Formula, System, Theory, Remark, Distance from C to the nearest host atom [Å], Coordination number of C
an extra C atom in amorphous W2N, "mean over cells, at the most stable site", r²SCAN, a learned potential made the glass, 2.07, 6
additional C atom in a-Ru50Ta50, "mean over cells, at the highest saddle of the easiest endless path", r²SCAN, a learned potential made the glass, 2.00, 4.7
additional C atom in a-TiSi, "multi-cell average, minimum-energy site", r²SCAN, a learned potential made the glass, 1.87, 6
additional C atom in a-Ta2N, "multi-cell average, minimum-energy site", r²SCAN, a learned potential made the glass, 2.16, 6.3